Computed values

Calculations on PH3 on GaN(0001) with 0.75 Cl per top Ga atom (associative (non-dissociative) adsorption at 0.95 nm⁻²) with ωB97M-V//r2SCAN+rVV10 (remark: not checked against measurements; the slab has an unscreened polarization field; at best metastable, as a reacted form is lower in r2SCAN+rVV10; a bond of the surface opens) yield an adsorption energy (negative if bound) of -0.55 eV.

With rev-vdW-DF2, we obtain for an ordered monolayer of the phosphonic acid C6H2F5O3P (R-PO(OH)2 → RPO3H* + ½ H2, R = pentafluorophenyl) on clean aluminum (111) surface (areal density 2.9 nm⁻², 1-molecule supercell) (remark: not checked against measurements) a work function of the uncoated surface of 4.22 eV.

With r2SCAN+rVV10, we obtain for a top Ti atom (originally bonded to 4 O and 2 F) carrying 2 Me2amd (the surface has 2 F fewer; Me2amd = N,N'-dimethylacetamidinate) on fluorinated anatase TiO2(101), with 10.3 F per nm² (1.16 nm² cell) (remark: a state may be metastable) a Bader charge of the Ti atom of 2.30 e, a total Bader charge of the ligands of -0.55 e, an outward displacement of the Ti atom of 0.75 Å, a length of the Ti atom's shortest bond to the surface of 1.96 Å and a number of the Ti atom's remaining bonds to the surface of 4.

Calculations on interstitial H in amorphous In-Si oxide (In:Si = 14:1) (mean over samples) with HISS + transition-state theory with r2SCAN prefactors (remark: a learned potential made the glass; the activation energy is too high, to judge by measurements on In-Ga-Zn oxides) yield an activation energy of the defect's diffusivity (charge +1, 100 to 400 °C) of 1.31 eV.

Calculations on the reactant complex of the gas-phase protolysis Cu(P(CH3)3)(acac) + HCl → Cu(P(CH3)3)Cl + Hacac (singlet; Hacac: acetylacetone (enol), acac: acetylacetonate) with ωB97M-V//ωB97X-D3(BJ) (remark: not checked against measurements) yield an enthalpy at 298 K relative to the separated reactants of -56.7 kJ/mol.

With HSE06, we obtain for a defect pair of F in an interstitial position and substitutional Te in diamond cubic Si (charge 0, spin 1/2, about C3v symmetry, nucleus: Si with 4 Si at 2.35 to 2.36 Å, 5.79 Å from the atom with the most spin, mean of 6 alike) (remark: the cell is far too small for this state; sensitive to the k-mesh; the isotropic part lacks core polarization) an isotropic ²⁹Si hyperfine coupling a of -18.5 MHz and an axial ²⁹Si hyperfine coupling b (A∥ = a + 2b) of -0.33 MHz.

With HISS, we obtain for an As dangling bond (backed by one As, one Ga and one In) with added OH near the interface of Al2O3 on As-terminated In0.5Ga0.5As(001) (1.3 Å into the In0.5Ga0.5As from interface 2, the lower As-terminated (001) face of In0.5Ga0.5As against Al2O3) (remark: one site in one model; the defect moves or rebonds away from this site; the site was built around H, so may be tight; a lower structure may be missing; the passivant also bonds to other atoms; not checked against measurements) a binding energy (positive if bound) relative to a free OH radical (Fermi level at the VBM of In0.5Ga0.5As) of 3.19 eV.

With PBEsol, we obtain for Ga randomly substituted for Cu in Cu (space group Fm-3m, no. 225) (N_defects/N_sites = 12.0/100) a density of states at the Fermi level of 0.30 states/(eV atom).

With DD-r2SCAN, we obtain for a Cd-on-Mg substitution in periclase (MgO) (total magnetization (μB): 1 for q = +1, 0 for q = 0) (remark: from an extrapolated curve; such barriers missed their lab check, and real ones can be far lower) a classical capture barrier from the configuration-coordinate curves (hole capture at charge 0) of 0.01 eV.

With PBEsol, we obtain for the S–vacancy pair moving on the N sublattice in zinc-blende BN (path: the lowest for long-range travel, charge +2) (remark: the pair may not be bound; not checked against measurements) a lowest principal value of the saddle's elastic dipole less the ground state's orientation average (positive if it expands the crystal) of -10.6 eV, a middle principal value of the saddle's elastic dipole less the ground state's orientation average (positive if it expands the crystal) of 0.3 eV and a highest principal value of the saddle's elastic dipole less the ground state's orientation average (positive if it expands the crystal) of 33.6 eV.

Calculations on a Cl atom (in Cl3Si; bonded to Si, and to Hf of the surface; Cl-Si 2.22 Å, Cl-surface Hf 2.67 Å) of the adsorbed product of the step SiCl3* → SiCl2* + Cl* (earlier: Si2Cl6 dissociates at its bond to SiCl3; SiCl3 = trichlorosilyl) on pristine monoclinic HfO2(-111) (areal coverage of 0.76 per square nanometer) with r2SCAN ΔSCF on r2SCAN+rVV10 geometries (remark: not checked against measurements; the product may have lower forms) yield a core-level Cl 2p3/2 binding-energy shift (relative to Cl bonded to Si in gaseous Si2Cl6) of -1.75 eV, an initial-state part of the Cl 2p3/2 shift (relative to Cl bonded to Si in gaseous Si2Cl6) of -0.26 eV and a final-state (screening) part of the Cl 2p3/2 shift (relative to Cl bonded to Si in gaseous Si2Cl6) of -1.49 eV.

Calculations on CH3F* dissociation to CH3* and F* on NiSi(010) with mixed Ni/Si termination (indexed with b < a < c) with r2SCAN+rVV10//rev-vdW-DF2 (remark: the same calculation in rev-vdW-DF2 missed its lab check; a structure isn't fully relaxed) yield an activation barrier from the adsorbed reactant of 0.48 eV and an energy of the transition state relative to the gas-phase reactant of 0.21 eV.

Calculations on CH3CHCH3* → CH3CHCH2* + H* on the Si/Ti-terminated C54-TiSi2(131) surface (lattice parameters a < b < c) with r2SCAN+rVV10//rev-vdW-DF2 (remark: not checked against measurements) yield a reaction energy (each species adsorbed separately) of 0.18 eV.

With rev-vdW-DF2//r2SCAN+rVV10, we obtain for the reaction Al* + 3 F* + 2 Hacac(g) → Al vacancy + AlF(acac)2(g) + 2 HF(g) at a top Al atom (originally bonded to 6 F) on six-coordinate site of α-AlF3(01-12) (1.92 nm² surface cell) (remark: r2SCAN+rVV10 missed its lab check on which materials etch) an overall reaction energy per atom removed of 3.95 eV.

With PBEsol ΔSCF on r2SCAN+rVV10 geometries, we obtain for a C atom (bonded to N and 3 C; C-N 1.51 Å, C-C 1.52 to 1.53 Å) of intact adsorbed SiH2(NHtBu)2 on bare (0001) β-Si3N4 (areal coverage of 0.67 per square nanometer) (remark: its lab check passed, but had no case like this; the surface is metastable, as it has a lower form; partly dissociated, with a bond stretched by over 18%; at best metastable, as a reacted form is lower) a core-level C 1s binding energy (from the vacuum level of the adsorbate-free surface, calibrated to one measured line) of 291.71 eV.

Calculations on an O atom (bonded to 4 Zn at 1.91 to 1.99 Å) in amorphous Ga-Zn mixed oxide with a molar Ga-to-Zn ratio of 1:5 (quenched structure 5, no defects) with LAK on r2SCAN geometries (remark: such values missed their lab check; a learned potential made the glass) yield a quadrupole coupling C_Q of ¹⁷O of -2.53 MHz.